Simulation summary

With HSE06, we obtain for rhombohedral CuNiSi4 (copper nickel silicide) [R-3m] a lowest optical phonon at the zone centre (negative if imaginary) of 82.26 cm⁻¹.
Calculations on rhombohedral MgCaO2 (magnesium calcium oxide) [R-3m] (-2.4% biaxial strain parallel to (0001), zero out-of-plane strain) with r2SCANh yield a calculated smallest direct gap of 6.460 eV.
With r²SCAN, we obtain for tetragonal intermetallic TaAu3 [I4/mmm] a volume of 17.2 Å³ per atom.
Calculations on Zr6Ti4MgAg [I4/mmm] with r²SCAN yield an energy of formation of 0.02 eV per atom.